[r2SCAN + harmonic transition-state theory] C dangling bond back-bonded to three Si atoms near the interface of SiO2 on the polar faces of 4H-SiC (model 4), 0.7 Å into the 4H-SiC from interface 2, the C face, (000-1), of 4H-SiC against SiO2, total charge 0, reaction: C• + H2 → C-H + H (remark: one path at one site in one model; only H's modes are counted; no tunnelling; the same calculation in HSE06 missed its lab check): kinetic isotope effect on the forward rate, hydrogen over deuterium (at 125 °C) = 4.3, kinetic isotope effect on the forward rate, hydrogen over deuterium (at 400 °C) = 2.8, kinetic isotope effect on the reverse rate, hydrogen over deuterium (at 125 °C) = 2.7, kinetic isotope effect on the reverse rate, hydrogen over deuterium (at 400 °C) = 2.0
[r2SCAN + harmonic transition-state theory] Ga dangling bond back-bonded to three N atoms near the interface of SiO2 on the polar faces of Al0.25Ga0.75N, 0.6 Å into the Al0.25Ga0.75N from interface 1, the metal face, (0001), of Al0.25Ga0.75N against SiO2, total charge 0, reaction: Ga-F + H2O → Ga-OH + HF (remark: one path at one site in one model; only H's modes are counted, with one too many at the saddle; no tunnelling; not checked against measurements): kinetic isotope effect on the forward rate, hydrogen over deuterium (at 125 °C) = 1.1, kinetic isotope effect on the forward rate, hydrogen over deuterium (at 400 °C) = 1.0